{"formula": "tetragonal BaAuZnGe2", "sg": "I-4m2, No. 119", "xc": "DFT (r2SCAN)", "ε2^inter(0.5 eV)": 42, "ε2^inter(0.75 eV)": 18, "ε2^inter(1 eV)": 10, "ε2^inter(1.25 eV)": 14, "ε2^inter(1.5 eV)": 16, "ε2^inter(2 eV)": 16}
{"formula": "Cs2YScTe4", "sg": "P2/m", "xc": "r2SCAN + SOC", "spin splitting ΔEVB [meV]": 0.00, "α (VB spin splitting) [eV Å]": 0.00, "SOC-induced conduction-band spin splitting [meV]": 0.00, "conduction-band spin-splitting coefficient α [eV Å]": 0.00}